Computed values

When the point defect Mgᵢ in Al₇BN₈ (space group Cm, No. 8) (ordered phase of the alloy) is calculated with r²SCAN (remark: a lower state may be missing), the unpaired electrons (charge +2) is 0.0. When the point defect C_O in normal spinel magnesium aluminum oxide is calculated with r²SCAN (remark: the spin is unsure), the unpaired electrons (charge -2) is 0.0. When the point defect Asᵢ in zinc blende gallium(III) phosphide (space group F4̄3m, No. 216) is calculated with r²SCAN (remark: the spin is unsure; a lower state may be missing; the guest may have taken a host atom's site), the unpaired electrons (charge +2) is 1, the unpaired electrons (charge +1) is 0.0 and the local moment on the As atom (charge +2, in its PAW sphere) is 0.04 μB. When interstitial P in alpha-Si3N4 (space group P31c) is calculated with r²SCAN (remark: the spin is unsure; a lower state may be missing), the unpaired electrons (charge +3) is 0.0, the unpaired electrons (charge +2) is 1, the unpaired electrons (charge +1) is 0.0, the unpaired electrons (charge 0) is 1, the unpaired electrons (charge -1) is 0.0 and the unpaired electrons (charge -3) is 0.0. When the point defect Zr_Al in cubic aluminum antimonide is calculated with r²SCAN+rVV10 (remark: the spin is unsure), the unpaired electrons (charge +1) is 0.0, the unpaired electrons (charge 0) is 1, the unpaired electrons (charge -1) is 2, the local moment on the Zr atom (charge 0, in its PAW sphere) is 0.60 μB and the local moment on the Zr atom (charge -1, in its PAW sphere) is 0.86 μB. When the point defect Cr_Ti in tetragonal perovskite BTO is calculated with r²SCAN (remark: the perfect host is probably unstable at 0 K), the unpaired electrons (charge +2) is 0.0, the unpaired electrons (charge +1) is 1, the unpaired electrons (charge 0) is 2, the unpaired electrons (charge -1) is 3, the local moment on the Cr atom (charge +1, in its PAW sphere) is 0.98 μB and the local moment on the Cr atom (charge 0, in its PAW sphere) is 1.82 μB. When the point defect Nb_Ge in rhombohedral germanium monotelluride is calculated with r²SCAN+rVV10 (remark: the spin is unsure), the unpaired electrons (charge +2) is 1, the unpaired electrons (charge +1) is 2, the unpaired electrons (charge 0) is 3, the local moment on the Nb atom (charge +2, in its PAW sphere) is 0.95 μB, the local moment on the Nb atom (charge +1, in its PAW sphere) is 1.46 μB and the local moment on the Nb atom (charge 0, in its PAW sphere) is 1.89 μB. We ran r²SCAN on the point defect W_Ga in indium gallium zinc oxide (space group R3m, No. 160) (remark: the spin is unsure) and found that its unpaired electrons (charge +3) is 0.0, its unpaired electrons (charge +2) is 1 and its local moment on the W atom (charge +2, in its PAW sphere) is 0.81 μB.